First-principles data

Calculations on the reaction Ru(Me-amd)(CO)* → Ru(CO)* + Me-amd* on Ru(10-11) (Me-amd: N,N'-dimethylacetamidinate) with RPBE//rev-vdW-DF2 (remark: close to its periodic image, so may depend on the cell's size) yield an activation energy (E$_{a}$) relative to the adsorbed reactant state of 0.08 eV.
With RPBE//rev-vdW-DF2, we obtain for the surface step SiH$_{2}$OC(CH$_{3}$)(CHC(CH$_{3}$)(O))* → SiHOC(CH$_{3}$)(CHC(CH$_{3}$)(O))* + H* on the Mo(111) surface an activation energy (E$_{a}$) relative to the adsorbed reactant state of 0.23 eV.